Calculated properties

| crystal | space group | method | bulk elastic modulus [GPa] |
|---|---|---|---|
| ScIrZn4 | F-43m, #216 | r2SCAN | 148 |